Calculated properties

* AlN(0001) with 75% of the surface Al atoms bearing NH2 and 25% bearing NH3, reaction N-H* + Ru(chd)(CO)3 → N-Ru(CO)3(chd·H)* (with further changes of bonds; Ru(chd)(CO)3 = tricarbonyl(1,3-cyclohexadiene)ruthenium), 10 Pa gas pressure, 1.00 nm² cell: transition-state theory on optB88-vdW//r2SCAN+rVV10 (remark: r2SCAN+rVV10 missed its lab check on sticking probabilities; includes a surface proton's move; other bonds change too; the polar slab has an unscreened field; the product can fall back, so it assumes a further step that takes 1 s; with estimated vibrations) lg(r_net / s⁻¹) per site, competing pathways excluded, T = 150 °C -28.8, lg(r_net / s⁻¹) per site, competing pathways excluded, T = 250 °C -25.9, lg(r_net / s⁻¹) per site, competing pathways excluded, T = 350 °C -23.9, lg(r_net / s⁻¹) per site, competing pathways excluded, T = 450 °C -22.4
* isolated slab with 5 metal-atom layers built from bulk ferroelectric Pca21 HfO2 in the (111) orientation, P ∥ c, 5 H2O(ads) per face, 45 Å² cell: r2SCAN+rVV10 (remark: not checked against measurements; some molecules are loosely bound and turn easily; sensitive to the arrangement of H; the k-mesh can miss a band edge) bulk-referenced electron affinity (positive polarization face) 0.15 eV, χ (bulk CBM, P⁻ surface) 3.36 eV
* polar orthorhombic (Pca21) ZrO2 with Y on 3.12% of the cation sites, Sc on 3.12% of the cation sites and compensating vacancies on 1.56% of the O sites, stress-free, one quasi-random Zr30YScO63 cell: r2SCAN+rVV10 cell volume per cation 34.10 Å^3, average polar anion displacement relative to the fluorite structure 0.271 angstrom
* isolated slab with 6 metal-atom layers built from bulk Fm-3m ZrO2 in the (100) orientation, symmetry-restricted, without adsorbates: one-shot HSE06 on r2SCAN+rVV10 orbitals and geometries (remark: not checked against measurements; keeps its phase only while its symmetry is held) surface formation energy (mean of both faces) 2.3 J/m^2, energy difference E − E_m (m: bulk monoclinic P21/c phase) 785.3 meV per cation
* Cl-passivated 2×1 Si(100) surface with each dimer atom capped by a single Cl, recoil ejection of Cl from the surface, outermost Cl atom with 1 Cl-Si bond to the surface, recoil along the outward surface normal, 1.18 nm² cell, 0 K: r2SCAN molecular dynamics (remark: not checked against measurements) residual outward E_k of escaped Cl (est., E_recoil = 5.107 eV) 0.16 eV, residual outward E_k of escaped Cl (est., E_recoil = 5.99 eV) 1.26 eV
* reaction SiCH3* → CH3* + Si* on Si-terminated ZrSi2(021) (axes c < a < b): rev-vdW-DF2 (remark: this method missed its lab check) activation energy (E_a) relative to the adsorbed reactant state 1.68 eV
* gaseous MoCl2(NCMe)2⁻, quartet, anion of: bis(acetonitrile)dichloromolybdenum: ωB97X-D3(BJ) (remark: a ground state's spin is unsure; the ion is at best metastable) center–ligand internuclear distance R(Mo–Cl) 2.462 angstrom, center–ligand internuclear distance R(Mo–N) 2.061 angstrom, Cl–Mo–Cl angle 180 deg, θ_Cl-Mo-N 90 deg, N–Mo–N angle 180 deg
* B-diniobium pentoxide, C-for-O substitution, 2-coordinate 8f site with Nb neighbors at d_mean = 1.94 Å, in the growth limit that most favors the defect, μ_C = 0 eV and μ_O = -3.19 eV taking the pure elements as zero: r2SCAN with HSE06 band edges (remark: a lower state may be missing; not checked against measurements) charge-state -2 formation energy (E_F at the VB maximum) 10.84 eV
* reaction NiCl* + H* → Ni* + HCl* on Al/Ni-terminated NiAl(110): RPBE//rev-vdW-DF2 (remark: only an estimate, as no saddle converged; the top lies below the separated reactants or products) ΔE‡ from the separately adsorbed reactants 1.22 eV
* amorphous In-Zn-O with In:Zn = 1:3, O atom (bonded to 2 In and 2 Zn; 3.54 Å from the defect) at an O vacancy (charge 0; the missing O was bonded to 2 In and 2 Zn; nearest metals Zn at 1.6 Å, Zn at 1.8 Å, In at 1.9 Å, In at 2.8 Å and Zn at 2.9 Å): HSE06 on r2SCAN geometries (remark: such values missed their lab check; a learned potential made the glass) ¹⁷O quadrupole coupling constant (C_Q) 1.72 MHz
* amorphous InGaZnO4, Ga atom (bonded to 5 O; to 4 O without the defect; 3.93 Å from the defect) at interstitial H (charge -1; as a hydroxyl; nearest metals Zn at 2.4 Å, In at 2.6 Å, In at 2.6 Å, Zn at 2.8 Å and In at 3.2 Å): DFT-r2SCAN (remark: not checked against measurements; a learned potential made the glass; it may ionize in a larger cell; metals trap two of the electrons, and in HSE06 such forms are almost never as stable as charge +1; includes a lasting rearrangement of the glass; without the cell's charged background, about 0.2 eV higher per unit of positive charge; with the core hole its sign may differ) Ga 1s binding energy shift without final-state effects, relative to the Ga average in the defect-free film 0.04 eV, Ga 1s BE shift (initial state only, same atom, defective minus pristine) -0.11 eV
* fully strained (unrelaxed in-plane) epitaxial Rh layer on Ag(110), 2-monolayer film: r2SCAN+rVV10 workfunction 4.89 eV, d_min(first layer–Ag_sub) 2.97 angstrom, net atomic charge from Bader analysis, per first-layer atom -0.07 e, absolute Hirshfeld spin moment per atom of the top layer 1.16 μB, top-layer ε_d relative to E_F -1.52 eV
* pair of neutral Re and Pb atoms in vacuum, classical trajectories on the repulsive branch of the lowest potential curve found, at the stated c.m. energy: scalar-relativistic ωB97M-V (remark: not checked against measurements) momentum-transport cross section for collisions at 100 eV 6.05 Å², momentum-transport cross section for collisions at 300 eV 3.95 Å², momentum-transport cross section for collisions at 1000 eV 2.32 Å², momentum-transport cross section for collisions at 3000 eV 1.35 Å²
* the gas-phase dissociative ionization e⁻ + VO2(OH) → VO2 + OH⁺ + 2 e⁻: PBE0-D3(BJ)//ωB97X-D3(BJ) (remark: not checked against measurements) thermodynamic threshold (T = 0 K) 17.40 eV
* amorphous Si3N4 with 4.3 NH2 and 4.3 NH per 100 Å² of surface, reaction N-H* + AlMe2(OiPr) → N-AlMe2* + iPrOH (AlMe2(OiPr) = isopropoxodimethylaluminium), cell footprint 1.16 nm²: optB88-vdW//r2SCAN+rVV10 (remark: r2SCAN+rVV10 missed its lab check on barriers; a lower path may exist; its edge-sharing tetrahedra may be unusually reactive; one patch of a glass that a learned potential made; the slab has a lower form) activation barrier from the adsorbed state 0.68 eV, TS energy relative to separated reactants -1.32 eV
* Pd_2 cluster on Ru(0001) with a 1/4 ML (2×2) O overlayer in hcp hollow sites, lowest-energy structure lying parallel to the surface: r2SCAN+rVV10 (remark: the slab's magnetism may be an artefact) minimum Pd-Pd interatomic distance in the cluster 2.73 angstrom, nearest-neighbor distance to a surface Ru atom 2.58 angstrom, Bader charge transfer from the cluster to the support (positive when the cluster loses electrons) -0.07 e, sum of the Hirshfeld spin moments of the cluster atoms 0.0 μB, cluster–substrate binding energy excluding the relaxation of the detached cluster (positive = bound) 6.15 eV
* hexafluorobutadiene adsorbed on fluorinated α-Al2O3(0001), with 15.3 bridging F per nm², adsorbed as the whole molecule, 0.73 per square nanometre: RPBE-D3//r2SCAN+rVV10 (remark: not checked against measurements) E_ads (negative for stable adsorption) -0.24 eV
* product complex for the gas-phase silylation reaction Co(CH2CHCH2)(CO)3 + SiH4 → Co(SiH3)(CO)3 + CH3CHCH2, calculated as a singlet: PBE0-D3(BJ)//ωB97X-D3(BJ) (remark: not checked against measurements) 298 K enthalpy referenced to the isolated reactants -74.0 kJ/mol
* ordered Hf0.5Zr0.5O2 [Pc, No. 7], Al-for-Hf substitution, spin-1/2 center of approximate C1 symmetry in the 0 charge state, polar o-phase, Hf and Zr ordered on alternate (001) planes: r2SCAN on HSE06 geometries (remark: a lower, rearranged state exists) summed spin population Σρ(Al) -0.01 electrons, summed spin population Σρ(Hf) -0.01 electrons, summed spin population Σρ(O) 1.03 electrons, summed spin population Σρ(Zr) -0.01 electrons
* gaseous Si(NiPr2)⁺, singlet, cation of: (diisopropylamido)silicon: ωB97X-D3(BJ) zero-point energy 5.347 eV
* ZnS (zinc monosulfide) [F-43m, No. 216], three-layer twin on (111), for the pair of interfaces, repeat distance 56 Å: HSE06 on r2SCAN geometries (remark: not checked against measurements) calculated energy gap E_g of the pristine crystal (no fault) 3.376 eV
* a-InGaZnO (In:Ga:Zn = 5:1:6), O atom (neighbours In at 2.13 Å (which has 6 O), In at 2.17 Å (5 O), In at 2.18 Å (5 O), In at 2.23 Å (6 O)), pristine, quenched model 1, 1 eV broadening, energies calibrated against the measured ZnO peak: r2SCAN with a full core hole (remark: not checked against measurements; a learned potential made the glass) cross section at the 1st of 2 maxima in the O K-edge NEXAFS spectrum 1.01 Mb, O K-edge XAS intensity at the top of peak 2 of 2 (as a cross section) 0.93 Mb
* bare Mo(110), reaction MoCl5 → MoCl4* + Cl* at a full inhibitor layer of trichloro(propyl)silane (bound by Si(nPr)Cl3 → SiC3H7* + 3 Cl*; 2.0 per nm²), less one molecule per cell,, 1.54 nm² cell: optB88-vdW//r2SCAN+rVV10 (remark: not checked against measurements; an unconfirmed saddle; the inhibitors move aside, over an unknown barrier; the reference layer relaxed to a lower form) TS energy relative to separated reactants -4.54 eV, activation barrier from the adsorbed state 0.28 eV
* reaction Al(C2H5)(hfac)* → Al(hfac)* + C2H5* on Al-terminated θ-CuAl2(001), hfac: hexafluoroacetylacetonate: RPBE//rev-vdW-DF2 (remark: this method puts whole depositions too far uphill) surface reaction energy ΔE, each adsorbate in its own cell 0.97 eV